Si, Co_Si defect, charge -2, spin 3/2, about Td symmetry, nucleus: Si with 4 Si at 2.35 to 2.36 Å, 5.94 Å from the atom with the most spin, mean of 12 alike | r2SCAN on HSE06 geometries (remark: sensitive to the k-mesh; the isotropic part lacks core polarization) | Fermi-contact hyperfine coupling a for silicon-29: -7.62 MHz | axial component b of the ²⁹Si hyperfine tensor (A∥ = a + 2b): -0.73 MHz